crystal, symmetry, method, result, experimental value
vacancy-ordered double perovskite ZrRb₂Cl₆, -, DFT-HSE06, calculated min. direct gap 4.84 eV, -
SrO, P6₃/mmc, DFT-HSE06, calculated min. direct gap 4.95 eV; bandgap calculated with spin–orbit coupling (SOC) 4.93 eV, "SrO (Fm-3m): band gap = 5.8 eV; SrO (NaCl structure, Fm-3m): smallest direct gap = 5.79 eV (2 K, at X)"
TaAg₃S₄, P-43m, DFT-HSE06, calculated min. direct gap 3.38 eV; bandgap calculated with spin–orbit coupling (SOC) 2.66 eV; mass per unit volume 4.51 g/cc; energy above the lowest-energy combination of other phases -63 meV per atom, -
BaHfB₂O₆, R-3, DFT-HSE06, calculated min. direct gap 6.61 eV, -
Cs4In3AlSi2P8, C2, DFT-HSE06, calculated min. direct gap 2.33 eV, -
BeZnSi₂N₄, Pc, HSEsol, calculated min. direct gap 6.25 eV; mass per unit volume 4.24 g/cc; energy above the lowest-energy combination of other phases 31 meV per atom, -
LuBaHO₂, P3₂21, DFT-r2SCAN, calculated min. direct gap 4.50 eV, -
PbSiC2, I-42d, DFT-HSE06, calculated min. direct gap 2.21 eV, -